formula  symmetry  case  functional  remark  result
GeSi3  P-4m2  Co on Ge's site, an ordered alloy  DFT-r2SCAN  -  unpaired-electron count n_unp at a net charge of +1 0.0; unpaired-electron count n_unp at a net charge of 0 1; on-site magnetic moment of Co in the 0 charge state, integrated over the PAW sphere 0.78 μB
t-HfO2  -  Al at the Hf position  DFT-HSE06  not checked against measurements  highest thermodynamically stable charge state 1 e; minimum stable charge q_min -1 e
α-quartz SiO2  P3221  Sn on Si's site, in the growth that favours it most, with chemical potentials relative to the elements of 0 eV for Sn and -3.45 eV for Si  r2SCAN with HSE06 band edges  not converged with the cell's size; not checked against measurements  energy of formation for net charge 0 with the electron chemical potential at the VBM 1.62 eV; energy of formation for net charge -1 with the electron chemical potential at the VBM 7.73 eV; energy of formation for net charge -2 with the electron chemical potential at the VBM 13.99 eV; formation energy with the Fermi level at midgap 1.62 eV
cubic Y2O3  Ia-3  interstitial O, charge +1, spin 1/2, about C1 symmetry, nucleus: O with 4 Y at 2.26 to 2.35 Å, 2.85 Å from the atom with the most spin  PBEsol on HSE06 geometries  -  isotropic ¹⁷O hyperfine constant A_iso -3.84 MHz; anisotropic part b of the ¹⁷O hyperfine interaction (A∥ = a_iso + 2b) -8.22 MHz; e²qQ/h for ¹⁷O 0.70 MHz; atomic spin population (Voronoi partitioning) 0.053 electrons
AlF on Rh(211)  -  -  rev-vdW-DF2  this method missed its lab check on binding energies  ΔG of adsorption at 200 °C and a pressure of 10 Pa, harmonic adsorbate model -2.66 eV; ΔG of adsorption at 300 °C and a pressure of 10 Pa, harmonic adsorbate model -2.42 eV; ΔG of adsorption at 400 °C and a pressure of 10 Pa, harmonic adsorbate model -2.19 eV
a single Ir adatom on Cu(110) under 3% of biaxial tension  -  -  r2SCAN+rVV10  -  nearest-neighbor Cu distance at the saddle point of the minimum-barrier hop 2.37 Å; Δz from the clean surface's topmost atom, at the saddle point of the hop with the lowest activation energy 1.03 Å; Bader charge at the transition state of the lowest-barrier hop -0.57 e; absolute Hirshfeld spin moment of the adatom at the saddle point of the easiest hop 0.14 μB
iPrOH adsorbed on amorphous InGaZnO4 with 6.9 OH per nm²  -  molecularly adsorbed at 0.86 per nm²  ωB97M-V//r2SCAN+rVV10  not checked against measurements; one small patch, and a learned potential made the glass; the surface is metastable, as it has a lower form  energy of adsorption, negative when adsorption is favorable -1.11 eV
amorphous Si3N4 with 4.3 NH2 and 4.3 NH per nm²  -  reaction NH2* + phenol → OPh* + NH3, 1.16 nm² cell, gas at 10 Pa  transition-state theory on optB88-vdW//r2SCAN+rVV10  r2SCAN+rVV10 missed its lab check on sticking probabilities; its edge-sharing tetrahedra may be unusually reactive; one patch of a glass that a learned potential made; the slab has a lower form; with estimated vibrations  log10(r_net / s⁻¹) per site at 150 °C, competing reactions neglected -2.2; log10(r_net / s⁻¹) per site at 250 °C, competing reactions neglected -1.9; log10(r_net / s⁻¹) per site at 350 °C, competing reactions neglected -1.8; log10(r_net / s⁻¹) per site at 450 °C, competing reactions neglected -1.7
polar orthorhombic (Pca21) ZrO2 with Ba on 3.12% of the cation sites and compensating vacancies on 1.56% of the O sites  -  (001) film at -1% biaxial strain, one quasi-random Zr31BaO63 cell  r2SCAN+rVV10  -  average volume per cation 33.75 Å^3; mean displacement of the anions along the polar axis from the cubic fluorite positions 0.302 Å; in-plane film stress, averaged over the two in-plane directions (tensile > 0) -4.3 GPa
vacancy-compensated B-doped Pca2₁ Hf0.5Zr0.5O2, B on 6.25% of cation sites and vacancies on 1.56% of O sites  -  σ = 0, Hf15Zr15B2O63 SQS (one configuration), homogeneous P reversal through Pbcm, O anions traversing the metal planes  DFT-r2SCAN  not checked against measurements  transition-state energy for polarization switching, relative to the initial polar state 235.9 meV per formula unit; end-point energy difference of the switching path (final minus initial) at fixed dopant arrangement 18.0 meV per formula unit; c-axis spontaneous polarization, half the polarization change on switching 75.9 μC cm⁻²
Ti vacancy in a stack of amorphous HfO2 and amorphous SiO2 between TiN(001) electrodes with 1.7 more O per nm²  -  in the electrode's outer plane at interface 1 (with the amorphous HfO2), at a site bonded to 5 N + 1 O, 8.6×10¹³ per cm²  DFT-r2SCAN  one site in one model; only its sign was checked against measurements  ΔΦB,n (> 0 when the effective work function increases) 0.29 eV
monoclinic ZrO2 of space group P21/c doped with Y (12.5% of cation sites) and Ti (6.25% of cation sites), compensated by vacancies on 3.12% of O sites  -  zero external stress, random alloy modelled by one Zr26Y4Ti2O62 SQS  DFT-PBEsol  not checked against measurements  shortest pseudocubic lattice parameter 5.169 Å; intermediate edge length of the pseudocubic cell 5.227 Å; longest edge of the pseudocubic cell 5.290 Å
reaction Ru(tmm)* → Ru* + tmm* on Ru(0001)  -  tmm: trimethylenemethane  rev-vdW-DF2  this method missed its lab check  activation energy (Ea) relative to the adsorbed reactant state 0.49 eV
amorphous In-Ga-Zn oxide (In:Ga:Zn = 1:1:4)  -  O atom (bonded to 2 In and 2 Zn; 2.60 Å from the defect) at an O vacancy holding one H (charge +1; as H on metal; the missing O was bonded to 1 In, 1 Ga and 1 Zn; nearest metals In at 1.8 Å, Zn at 2.5 Å, Ga at 2.6 Å, In at 3.2 Å and Zn at 3.4 Å)  DFT-r2SCAN  not checked against measurements; a learned potential made the glass; without the cell's charged background, about 0.2 eV higher per unit of positive charge; with the core hole its sign may differ  O 1s XPS binding energy shift (initial-state approximation) referenced to the mean of all O sites in the defect-free film 0.34 eV; O 1s binding energy shift without final-state effects, relative to the same atom in the absence of the defect 0.22 eV
aqueous [Si(C6H6O7)(OH)2(H2O)] complex  -  trigonal bipyramidal, singlet, ligand bound by 1 alcohol O and 1 carboxyl O, protonated at carboxyl O ×2; ligand, in any protonation state: citrate  B3LYP-D4/C-PCM with no outer waters  -  bond length from Si to the ligand's alcohol O 1.679 Å; d(Si–O_carboxyl) 1.788 Å; bond distance between silicon and the hydroxyl oxygen 1.644 Å; d(Si–OH2) 1.915 Å
molybdenite (MoS2)  P63/mmc  Ni at the Mo position, at the chemical-potential limit giving the lowest formation energy, Δμ(Ni) = -0.71 eV, Δμ(Mo) = -2.27 eV (elemental references)  r2SCAN+rVV10 with HSE06 band edges  the defect may not keep this charge in a larger cell; not checked against measurements  energy of formation for net charge +2 with the electron chemical potential at the VBM 3.74 eV; energy of formation for net charge -3 with the electron chemical potential at the VBM 6.90 eV